First-principles data

Within r²SCAN, CuSe in P4₂/mmc, No. 131 is found to have an electronic density of states near the Fermi level (within about 0.2 eV) of 0.348 states/eV per atom and an average Fermi velocity of 7.412 10⁵ m/s.

Within GGA-PBE, YP in Fm3̄m, No. 225 is found to have a Poisson's ratio (Voigt–Reuss–Hill average) of 0.219, a longitudinal wave speed c_L in a polycrystal of 6.230 km/s, a transverse sound velocity v_t of the polycrystalline aggregate of 3.737 km/s and a Debye temperature from elastic constants of 434.2 K.

Within GGA-PBEsol, Ga₆AsN₅ in P31m, No. 157 ((0001) biaxial strain, ε = +2.4%) is found to have a lattice constant a of 5.880 angstrom, a c of 5.331 angstrom, a calculated density of 5.861 g/cc, a mean nearest-neighbor separation of 2.010 angstrom, a smallest first-neighbour distance of gallium of 1.956 angstrom and a longest Ga bond length in the first coordination shell of 2.093 angstrom.

Within GGA-PBEsol, Ta₃VC₂ in P6₃/mmc, No. 194 is found to have a ΔH_f of -0.39 eV per atom.